Calculations on CsLiPaTe$_{4}$ (P2$_{1}$/m) with r²SCAN+rVV10 yield a volume of 33.9 Å³/atom.
With HSE06, we obtain for C$_{20}$H$_{18}$Br$_{2}$O$_{4}$ (P$\bar{1}$) a computed least direct gap of 3.79 eV and a computed band gap with spin-orbit coupling of 3.65 eV.
With r2SCAN, we obtain for Ba$_{2}$MgIn (Cmcm) a magnetisation of 0.043 T and a spin polarisation at Fermi level of 30 %.
With r2SCAN, we obtain for ScRuSi$_{2}$ (Pnma) a unscreened plasma energy of free electrons of 2.68 eV, a least unscreened plasma energy over polarisations of 1.96 eV, a lowest plasmon of 19.42 eV, a sunlight absorbed by an opaque piece of 51 %, a daylight through a 10 nm film of 22 % and a width of hyperbolic range of 0.00 eV.